formula & symmetry & system & measured & functional & remark & result \\
\hline
Zr$_{3}$VN$_{4}$ & Pmm2, no. 25 & - & - & DFT (r2SCAN) & - & intrinsic resistivity at 300 K 63.0 micro-ohm cm \\
As4Se3 & R-3m & +1.5% uniaxial strain along [1-100] & - & r2SCAN+D3(BJ) & - & ΔE vs. the undeformed cell 1.313 meV atom⁻¹; σ (uniaxial, tension positive) 1.232 GPa \\
Ca$_{2}$SeF$_{2}$ & I4/mmm, no. 139 & - & - & PET-MAD-S 1.6+D3(BJ) (machine-learned potential) & - & isotropic shear modulus μ (Hill approximation) 32.79 GPa; polycrystalline Young's modulus (Hill) 83.79 GPa; c$_{11}$ 151.8 GPa; c$_{12}$ 3.63 GPa; c$_{13}$ 32.92 GPa; c$_{33}$ 122.4 GPa \\
Pb$_{4}$Ge$_{3}$Sn & Cm, no. 8 & - & - & DFT-PBEsol & - & average volume per atom 29.9 A^3/atom \\
LuZr$_{3}$ & Pmm2, no. 25 & - & - & DFT (LDA) & doubtful: the average over energy may be far from the value at the Fermi level itself, and can even change the other way & electronic density of states near the Fermi level (within about 0.2 eV) 0.952 states/eV per atom; Fermi-surface average of v$_{F}$ 2.553 10⁵ m/s \\
HfN & P$\bar{6}$2m, no. 189 & - & HfN (Fm-3m): formation enthalpy = -369.3 kJ/mol, or -1.914 eV/atom (298 K) & hybrid DFT (HSE06) & - & ΔE$_{f}$ -1.50 eV per atom \\
Sr3Sc2O5Se & P4/mmm & - & - & DFT (r2SCAN) & doubtful & orientationally averaged effective hole mass (harmonic average) 1.028 m0 \\
Ba2Ta2O7 & Imma & +2.4% shear strain between [001] and [010] & - & DFT (r2SCAN) & - & theoretical E$_{gap}$ 3.48 eV \\
TiWCoCu & Pmmm & - & - & HSEsol & - & electronic density of states near the Fermi level (within about 0.4 eV) 0.595 states/eV per atom; highest Γ-point phonon frequency of the simulation cell 355.0 cm-1 \\
CuYTe$_{2}$ & R3m, no. 160 & - & - & TPSS & doubtful: the gap is so narrow that the bands may be inverted & conduction-band effective mass 2.93 m0 \\
CaIn$_{2}$Ga$_{2}$ & P$\bar{3}$m1, no. 164 & - & - & SCAN & - & theoretical E$_{gap}$ 0.00 eV \\
VWGe$_{4}$ & C2/m, no. 12 & - & - & HISS & - & lowest zone-centre optic mode frequency (negative when imaginary) 147.9 cm-1 \\